[DFT (r2SCAN)] MnGa2 in P4/mmm: volume per atom = 16.3 A^3/atom
[DFT (r2SCAN)] cubic OsSn in P213, No. 198: volume per atom = 17.4 A^3/atom
[DFT (r2SCAN)] rhombohedral CaCu5In in R-3m, No. 166: volume per atom = 15.5 A^3/atom
[DFT (r2SCAN)] Mg8NiAl15O32 in R-3m: volume per atom = 9.5 A^3/atom
[DFT (r2SCAN)] SrPtGe3 in I4mm: volume per atom = 20.6 A^3/atom
[r²SCAN+rVV10] monoclinic KPb4Se5 in C2/m, No. 12: volume per atom = 29.0 A^3/atom
[r²SCAN+U] trigonal Ca24Co5CrO36 in P-3, No. 147: volume per atom = 12.1 A^3/atom
[r²SCAN+rVV10] monoclinic Hf2FeSi2 in C2/m, No. 12: volume per atom = 15.5 A^3/atom